Calculated properties

crystal  space group  system  theory  ¹⁷O A-tensor eigenvalue of smallest magnitude [MHz]  intermediate-magnitude principal value of the ¹⁷O hyperfine tensor [MHz]  ¹⁷O principal hyperfine coupling constant (largest in magnitude) [MHz]  core contribution to the ¹⁷O Fermi contact term [MHz]
monoclinic HfO2  P21/c  In on Hf's site next to interstitial H, charge +1, spin 1/2, about C1 symmetry, nucleus: O with 3 Hf at 2.17 to 2.27 Å and 1 In at 2.19 Å, 2.61 Å from the atom with the most spin  hybrid DFT (HSE06)  2.15  2.53  -10.3  3.44